First-principles data

Y2Au2Sn (P42/mnm), (101) surface, 10.7 Å film / HSE03 / average DOS within approximately ±0.2 eV of the Fermi level 0.509 states/eV per atom
PtPS(001) slab (P2₁3), 11.6 Å film / TM (remark: doubtful: it includes the strain energy of another functional's geometry) / surface formation energy 0.5 J/m2